Calculated properties

zinc silicon nitride (R3m, No. 160)
functional: GGA-PBE
remark: doubtful
average electronic part of the relative permittivity: 6.302

Al4PAs3 (P-43m), -2% uniaxial strain along [001]
functional: GGA-PBEsol
remark: doubtful
average electronic part of the relative permittivity: 9.216
n_avg (long-wavelength limit, mean over directions): 3.036

Li₂TaNbO₆ (R3, No. 146), at 6 GPa
functional: DFT-LDA
average electronic part of the relative permittivity: 5.419
n_avg (long-wavelength limit, mean over directions): 2.328
ne − no: 0.012

zirconium silicate (F4̄3m, No. 216)
functional: GGA-PBEsol
average electronic part of the relative permittivity: 2.326
n_avg (long-wavelength limit, mean over directions): 1.525
ne − no: 0.000
measured: ZrSiO4 (phase not stated): electronic permittivity 3.8 (refractive index squared); ZrSiO4 (zircon, I41/amd): refractive index 1.94 (single crystal, at 589 nm), size of the birefringence 0.055 (single crystal, visible)